ZrN in No. 225, Ge dissolved, chemical potentials bounded by the elemental phases or spontaneous vacancy formation, competing compounds not considered
functional: optB86b-vdW on r²SCAN geometries
remark: the same calculation in r2SCAN missed its lab check
equilibrium activation energy of diffusion by N vacancies, from its most stable site (Zr-rich): 3.27 eV
equilibrium activation energy of diffusion by N vacancies, from its most stable site (N-rich): 9.38 eV

VN in No. 187, Os dissolved, chemical potentials bounded by the elemental phases or spontaneous vacancy formation, competing compounds not considered
functional: PBEsol on r²SCAN geometries
remark: the same calculation in r2SCAN missed its lab check; this route is in doubt
equilibrium activation energy of diffusion by N vacancies, from its most stable site (V-rich): 7.92 eV
equilibrium activation energy of diffusion by N vacancies, from its most stable site (N-rich): 16.19 eV

TaN in No. 187, Mn dissolved, chemical potentials bounded by the elemental phases or spontaneous vacancy formation, competing compounds not considered
functional: optB86b-vdW on r²SCAN geometries
remark: the same calculation in r2SCAN missed its lab check
equilibrium activation energy of diffusion by N vacancies, from its most stable site (Ta-rich): 8.28 eV
equilibrium activation energy of diffusion by N vacancies, from its most stable site (N-rich): 16.28 eV